According to DFT-PBEsol, Al$_{4}$CuRh [I422, #97] (uniaxially strained by +2% along [001]) (remark: doubtful: the k-mesh, or the interpolation on it, may be too coarse) has a mean density of states in a window of roughly ±0.2 eV centred on E$_{F}$ of 0.385 states/eV per atom.

According to DFT (LDA), YGa3 [Pm-3m] has a mean density of states in a window of roughly ±0.2 eV centred on E$_{F}$ of 0.435 states/eV per atom.

According to DFT (LDA), TiNbS$_{4}$ [P-6m2, #187] (+3.38% [11-20]/[1-100] shear strain) has a mean density of states in a window of roughly ±0.2 eV centred on E$_{F}$ of 0.563 states/eV per atom, a strain energy of 3.978 meV/atom and a shear component of the stress tensor of 2.069 GPa.

According to DFT-PBE, CuNi$_{2}$Mo [Fm-3m, #225] has a mean density of states in a window of roughly ±0.2 eV centred on E$_{F}$ of 1.041 states/eV per atom and a Fermi-surface average of v$_{F}$ of 2.046 10⁵ m/s.

At the DFT-PBE level, CoFeLa$_{2}$Si$_{2}$ [P-4m2, #115] ((100) in-plane biaxial strain of -0.5%) shows a mean density of states in a window of roughly ±0.2 eV centred on E$_{F}$ of 0.520 states/eV per atom.

According to DFT-PBEsol, MnCo3 [R-3m] (remark: doubtful) has a mean density of states in a window of roughly ±0.2 eV centred on E$_{F}$ of 1.273 states/eV per atom.

According to DFT-PBE, Nb$_{2}$TaC$_{3}$ [Immm, #71] has a mean density of states in a window of roughly ±0.2 eV centred on E$_{F}$ of 0.323 states/eV per atom.

At the RPBE level, ZrHfN$_{2}$ [P4/mmm, #123] (using the HfTiN$_{2}$ cell parameters) shows a mean density of states in a window of roughly ±0.2 eV centred on E$_{F}$ of 0.292 states/eV per atom and a Fermi-surface average of v$_{F}$ of 10.48 10⁵ m/s.